First-principles data

CuInHfSeS2 [Cmcm] by r2SCAN shifted to the HSE06 gap → theoretical onset energy in excess of the band gap Eg 0.29 eV, photon energy at which the direct absorption coefficient reaches 10 μm⁻¹ 2.62 eV, direct absorption coefficient at 589 nm 5.9 per μm, ideal solar cell efficiency for a 0.5 μm thick absorber with direct absorption only 23.8 %
γ-ZrP (Zr(H2PO4)(PO4)·2H2O) by r2SCAN+rVV10 → oxygen 2p occupation number per atom 5.0, occupied O 2p band center relative to the valence band maximum -2.92 eV
La-Y-Al compound La3YAl8 [R3m] by r²SCAN → real part ε1 of the complex permittivity for 633 nm light -2.2, ε″(633 nm) 25
C2H7N7O [P21/c] by r2SCAN+rVV10 → density-of-states mass of conduction electrons 12 mₑ, NC (300 K) 1.1e+21 cm^-3, gap to the next-higher conduction band 0.00 eV, hole effective mass mp* 45 mₑ, density of states effective mass of holes 17 mₑ, valence-band effective DOS at 300 K 1.7e+21 cm^-3
TlCu2Br2Cl [Cmcm] by r2SCAN+rVV10 shifted to the HSE06 gap → zero-frequency electronic refractive index 2.09, ε∞ 4.37, n at 589 nm 2.17, long-wavelength birefringence 0.094, double refraction for 589 nm light 0.115, Abbe number Vd 19
Sc-Hf-Al compound Sc2Hf2Al [Cmcm] by r²SCAN → average Bader volume per Sc atom 17.2 Å^3, average Bader volume per Hf atom 22.8 Å^3, average Bader volume per Al atom 25.4 Å^3
SbO2F [C2/c] by r2SCAN shifted to the HSE06 gap → photon energy at which the direct absorption coefficient reaches 1 μm⁻¹ 3.54 eV, theoretical onset energy in excess of the band gap Eg 0.27 eV, photon energy at which the direct absorption coefficient reaches 10 μm⁻¹ 4.42 eV, direct absorption coefficient at 589 nm 0.00 per μm, ideal solar cell efficiency for a 0.5 μm thick absorber with direct absorption only 1.2 %
Zr-Rh-Pd-Zn compound ZrRhPdZn [F-43m] by r²SCAN → mean atomic volume 15.8 Å^3/atom
Na6NpO6 (sodium neptunium oxide) [R-3] by r2SCAN+U → magnitude of the Np spin magnetic moment with spin-orbit coupling 1.01 μB, net spin magnetisation including spin-orbit coupling 0.95 μB per formula unit
Mg-Ni-Zn compound MgNi2Zn3 [P6/mmm] by r²SCAN → reflectivity (450 nm) 50 %, reflectivity (550 nm) 52 %, reflectivity (633 nm) 50 %, reflectivity (650 nm) 51 %
La2PH3 [P-3m1] by r²SCAN → hull distance 0.0 meV/atom, E_coh 4.14 eV/atom, theoretical density 5.27 g cm⁻³
ThCoBN [P4/nmm] by r²SCAN → mean ε2 over 800–2500 nm (interband only, no Drude term) 14